Simulation summary

Q: What does B3LYP-D4/C-PCM give for the first transition state in the aqueous cleavage of the Si-F bond of Si(OH)3-F by water (helped by H3PO4) (3 further explicit waters, etchant at 1 mol/L, associative path; at this point: Si-O forms)?
A: The Si-F distance (bond to the leaving group) is 1.642 Å, the magnitude of the imaginary frequency is 140 cm-1, the Si-O distance (forming bond) is 2.292 Å and the angle between the forming bond and the bond to the leaving group is 177 degrees.